Computed values

rhombohedral magnesium hexafluorostannate in #148 / hybrid DFT (HSE06) / lattice constant a: 5.443 Å / lattice constant c: 13.68 Å / density: 3.647 g/cm³ / mean distance to the nearest neighbour: 1.968 Å / shortest distance between two atoms: 1.965 Å; vs observed: a = 5.31, c = 13.58 Å (LiSbF6 type)
rhombohedral intermetallic NiCuSn6 in #148 / MGGAC (remark: doubtful) / density of states within about 0.2 eV of the Fermi level: 0.329 states/eV per atom
(010) monoclinic intermetallic InAuNiSn surface in #12, 8.3 Å thick film / SOGGA (remark: doubtful: it includes the strain energy of another functional's geometry) / surface energy: 1.16 J/m²
Ga5N3P2 in R3m, neutral Ga vacancy (site 2 of 5), 30-atom cell, from the pure elements / hybrid DFT (HSE06) (remark: doubtful: it includes the strain energy of another functional's geometry) / formation energy: 5.97 eV
tetragonal yttrium scandium indium nitride YSc2In2N5 in #139 / vdW-DF3-opt2 (remark: doubtful: it includes the strain energy of another functional's geometry) / formation energy: -1.15 eV per atom
(100) monoclinic zirconium platinum germanide Zr2PtGe2 surface in #12, 8.9 Å thick film / vdW-DF-cx / density of states within about 0.2 eV of the Fermi level: 0.720 states/eV per atom
monoclinic Sb2CrS6 in #12, 2D sheet, 2L / rVV10 / work function: 5.81 eV
Zr4GaSi in I422 / DFT (r2SCAN) / density of states within about 0.4 eV of the Fermi level: 0.781 states/eV per atom
BaSn2Te3 in P-1, (010) surface, 7.0 Å film / hybrid DFT (HSE06) / ionization energy: 5.30 eV
trigonal Mo3VS3Se5 in #156, tellurium incorporated on the selenium sublattice (site 4 of 5), site fraction 1/15 / rVV10 / density of states within about 0.4 eV of the Fermi level: 0.263 states/eV per atom / spin polarisation near the Fermi level: -21.94 % / net spin moment of the cell: 2.365 μB / largest spin moment on one atom: 0.749 μB
orthorhombic rubidium triiodide in #62, sodium incorporated on the rubidium sublattice, site fraction 1/8 / hybrid DFT (HSE06) (remark: doubtful: it includes the strain energy of another functional's geometry) / substitution energy: 0.87 eV
orthorhombic intermetallic ScPtZn in #63, neutral zinc self-interstitial, 36-atom simulation cell, with respect to the elemental phases / r²SCAN+D3(BJ)-ATM / formation energy: 1.44 eV
orthorhombic intermetallic MnFe14Co in #65, neutral iron vacancy (site 2 of 6), 32-atom supercell / N12 / density of states within about 0.4 eV of the Fermi level: 1.099 states/eV per atom / spin polarisation near the Fermi level: 20.78 % / net spin moment of the cell: 64.6 μB / largest spin moment on one atom: 2.279 μB
Heusler ScCu2Ga in #225, lutetium incorporated on the scandium sublattice, site fraction 1/8 / r²SCAN+D3(BJ) / substitution energy: 0.26 eV
GaBNP in C2/m, sheet, 5 layers / r²SCAN+D3(BJ) / ionization energy: 5.54 eV
orthorhombic intermetallic NbMo11Al4 in #38 / DFT (r2SCAN) / lattice constant a: 4.969 Å / lattice constant b: 9.929 Å / lattice constant c: 9.922 Å
monoclinic Bi2InS4Cl in #12 / DFT (r2SCAN) / shortest distance between two atoms: 2.583 Å
CaIn3Bi2 in C2/c, (001) surface, 4.5 Å film / hybrid DFT (HSE06) / density of states within about 0.2 eV of the Fermi level: 0.420 states/eV per atom
W2MoTe6 in P-6m2, Cr substituting for Mo, 1 in 4 / r²SCAN+rVV10 / lattice constant a: 3.534 Å / lattice constant c: 22.00 Å / mean distance from the doped site to its 6 nearest neighbours: 2.647 Å / change in volume per atom: -0.430 %
In7GaAs5Sb3 in Pm, S substituting for As (site 4 of 5), 1 in 10 / DFT (LDA) (remark: doubtful: it includes the strain energy of another functional's geometry) / substitution energy: -0.31 eV
AgSeO3, neutral oxygen vacancy (3-fold site) in a sheet, 20-atom supercell / HISS (remark: doubtful) / work function: 6.77 eV
Hf2TiCrN4 in I-4m2, (100) surface, 6.6 Å film / hybrid DFT (HSE06) / density of states within about 0.2 eV of the Fermi level: 0.151 states/eV per atom / largest spin moment on one atom: 3.241 μB
K3ScTa2O9 in P-3m1, W substituting for Ta, 16.7% W / DFT (r2SCAN) / lattice constant a: 5.716 Å / lattice constant c: 7.017 Å / mean distance from the doped site to its 6 nearest neighbours: 1.929 Å / change in volume per atom: -0.787 %
PtNi5Ga2 in I4/mmm, neutral Ni vacancy (next to 4 Ga and 8 Ni), 32-atom cell, from the pure elements / r²SCAN+rVV10 (remark: doubtful: it includes the strain energy of another functional's geometry) / formation energy: 1.55 eV